Simulation summary

Q: What does DD-r2SCAN give for the Se(Ge) defect in Ge (germanium) (most stable configuration of each charge state)?
A: The diagonal component of the isotropic elastic dipole tensor, P11 = P22 = P33 (charge state 0, positive for lattice expansion) is 7.0 eV.